Calculated properties

formula  symmetry  theory  remark  ΔHf [eV atom⁻¹]
Ga₄CuPt  P4/mmm, #123  r²SCAN+SOC  doubtful: it includes the strain energy of another functional's geometry  -0.4
Pd₃Co₃Fe  Imm2, #44  HSE  doubtful: it includes the strain energy of another functional's geometry  -0.3
HfSbTe  Immm, #71  AM05  doubtful: it includes the strain energy of another functional's geometry  -0.7
CaLaPtSi  Pm  vdW-DF3-opt1  -  -0.9
ZrCuP₂  P4/nmm, #129  r²SCAN  -  -0.9
SnCr₄Nb₄  Imm2, #44  GGA-PBEsol  -  0.1
K5AuO2Te  P4/mmm  PBEsol+D3(BJ)  -  -1.1
PtTa₂Ge₂  C2/m, #12  r²SCAN+SOC  doubtful: it includes the strain energy of another functional's geometry  -0.3
HgCu₂SiSSe₃  Cm, #8  SevenNet-l3i5 (machine-learned potential)  -  -0.3
TaCs₂I₆  Fm3̄m, #225  OFR2  doubtful: it includes the strain energy of another functional's geometry  -1.2
Ti₃ZrNi₄  I4/mmm, #139  r²SCAN  -  -0.3
Sc3Hf2ZrIr6  Cmmm  DFT-LDA  doubtful: it includes the strain energy of another functional's geometry  -1.0
RhRu₃La₂Si₂P₂  C2, #5  r²SCAN  -  -1.1
Ti2W2CoPt3Si8  C2/m  GGA-PBEsol  -  -0.5
Ni3Sb2As2  P21/c  GGA-PBEsol  -  -0.3
Al₂Sc₄As₅Se  P1, #1  SOGGA  -  -1.0
Be6Mn8Si6O24SeS  P23  r²SCAN  not the ground state  -2.6
Zn3GeTe2F6  C2  WC  doubtful: it includes the strain energy of another functional's geometry  -1.7
Se₃S₅  P1, #1  HSE06+D3(BJ)  doubtful: it includes the strain energy of another functional's geometry  0.0
MoTaHf₂Si₂  Pmc2₁, #26  r²SCAN+D3(BJ)-ATM+SOC  doubtful: it includes the strain energy of another functional's geometry  -0.8
IrK₂Br₆  C2/m, #12  r²SCAN  -  -1.2
PbGe₃Sn₈S₈Te₂Se₂  Cm, #8  r²SCAN  -  -0.3
Hf₈Ti  P6/mmm, #191  r²SCAN  -  0.1
Al₅Cu₃Ni₂  Cm, #8  HSE  doubtful: it includes the strain energy of another functional's geometry  -0.4
Ga₂Te₄S  C2/m, #12  HSE06+D3(BJ)  doubtful: it includes the strain energy of another functional's geometry  -0.2
Cd₂ZnRu₆La₆  Immm, #71  PET-OMat-S (machine-learned potential)  -  -0.2
TiWNb₂O₈  Cmmm, #65  N12  doubtful: it includes the strain energy of another functional's geometry  -2.4
Cs₂N₃Br  P4/mbm, #127  r²SCAN  -  -0.8
Nb₂Mg₃CaN₆  P1, #1  HSE  doubtful: it includes the strain energy of another functional's geometry  -1.2
Zn₂HgCdS₄  I4̄, #82  rMS-RPBEl  -  -0.5
GaTiO₃  R3c, #161  rMS-RPBEl  doubtful: it includes the strain energy of another functional's geometry  -2.1
Au₆MgBa₂Si  R3̄m, #166  GGA-PBEsol  -  -0.5